YFe (space group Pnma) by r2SCAN => magnetization M 0.0 μB per atom
La4As2SeS (space group Imma) by r²SCAN+rVV10 => 5d orbital population per La atom (occupied states) 2.0, 4f orbital population per La atom (occupied states) 0.2, barycentre of the filled part of the La 4f band referenced to the Fermi energy -2.36 eV, 4s orbital population per As atom (occupied states) 1.5, barycentre of the filled part of the As 4s band referenced to the Fermi energy -10.54 eV, 4p orbital population per As atom (occupied states) 3.7
MnFe2Pt9 (space group P4/mmm) by r2SCAN => spontaneous magnetization 0.94 T, spin polarization of the density of states at the Fermi level -4 %
Ag5ZnGa4 (space group C2/m) by r2SCAN => ε_2 at 0.5 eV excluding the intraband (Drude) term 96, ε_2 at 0.75 eV excluding the intraband (Drude) term 68, ε_2 at 1 eV excluding the intraband (Drude) term 40, ε_2 at 1.25 eV excluding the intraband (Drude) term 37, ε_2 at 1.5 eV excluding the intraband (Drude) term 33, ε_2 at 2 eV excluding the intraband (Drude) term 24